Computed values

## 3C-silicon carbide in #216, tantalum incorporated on the silicon sublattice, 1E20 defects/cc, defect charge +1, free-carrier scattering off
PBEsol (partly with r2SCAN force constants) + T-matrix and Boltzmann transport results
remark: the same calculation in r2SCAN missed its lab check on dopants that give free carriers; from a small supercell, whose images affect the defect strongly
lattice thermal conductivity at 300 K with defect scattering from the mass difference only: 166 W/mK